Simulation summary

Mg2Ge (P-62m) | PBEsol | electronic density of states near the Fermi level (within about 0.2 eV): 0.237 states/eV per atom
Y6In2C (Fm-3m) | r2SCAN | cell volume per atom: 26.2 Å³/atom
NaGaO2, (010) film, about 7 Å thick, with K for the outermost Na | PBEsol | average nearest-neighbour interatomic distance: 1.952 Å | vertical height h between the lowest and highest atoms: 6.571 Å | nearest-neighbor distance between a substituted site and the rest of the film: 2.640 Å
La8SbAs4S3 (R-3m) | MACE-MPA-0 (machine-learned potential) | arithmetic mean of the Voigt and Reuss shear moduli: 38.75 GPa | VRH Young's modulus: 97.44 GPa | elastic stiffness c11: 116.6 GPa | elastic stiffness c12: 36.76 GPa | elastic stiffness c13: 48.60 GPa | elastic stiffness c33: 100.9 GPa
InAsS3, Ti atom occupying an As lattice site (TiAs) in a sheet, 1 of 4 replaced | HSE06 | ΔE_sub: -3.71 eV
Zr3PtPd2Al3 (P31m), Ni atom occupying a Pd lattice site (NiPd), 1 of 6 replaced | r2SCAN+rVV10 | electronic density of states near the Fermi level (within about 0.4 eV): 0.605 states/eV per atom
In2Ga3P4As (Cm) | SCAN | theoretical largest energy gap near the Fermi level: 0.533 eV | theoretical highest occupied to lowest unoccupied eigenvalue gap: 0.533 eV
ErPd2In (Fm-3m), (110) surface, 4.7 Å film | BEEF-vdW (remark: doubtful: it includes the strain energy of another functional's geometry) | surface energy γ: 0.71 J/m2
V, (0001)-cut slab, approximately 11 Å thick, with Nb on the outermost V sites | HSE06 | theoretical energy gap: 0.00 eV
LiZn2GaSe4 (I-42m), Ti atom occupying a Ga lattice site (TiGa), 1 of 4 replaced | HSE06 | theoretical highest occupied to lowest unoccupied eigenvalue gap: 1.971 eV | total magnetic moment per cell: 1 μ_B | largest local magnetic moment (spin contribution): 0.882 μ_B
Cu2WO5 (C2/m), S atom occupying an O lattice site (SO) (4-fold site), 1 of 20 replaced | r2SCAN | largest local magnetic moment (spin contribution): 0.703 μ_B
Sc6IrCo5 (Cmmm), (010)-oriented surface, film thickness 19.7 Å | HSE06 | vacuum work function: 3.89 eV